Calculated properties

- tetragonal Al2Ca3O6 (I4/mmm, no. 139), S dopant on an O site (S_O) (next to 1 Al), site fraction 1/30: r2SCAN lattice constant a 3.667 Å, lattice constant c 19.21 Å, mean distance from the doped site to its nearest neighbour 2.197 Å, change in volume per atom 2.363 %